Computed values

TiCrSe₃ [R3c]
functional: GGA-PBE
formation energy: -0.78 eV atom⁻¹

InAg₇O₄ [P2/m]
functional: GGA-PBEsol
remark: doubtful: the gap is so narrow that the bands may be inverted
hole conductivity effective mass (directional harmonic mean): 0.637 m₀

KAu₅ [P6/mmm]
functional: r²SCAN
electronic density of states near the Fermi level (within about 0.2 eV): 0.209 states/eV per atom

LaNiSnH₂ [P6₃/mmc], uniaxially strained by +3% along [0001], zero transverse strain
functional: DFT-LDA
electronic density of states near the Fermi level (within about 0.2 eV): 0.393 states/eV per atom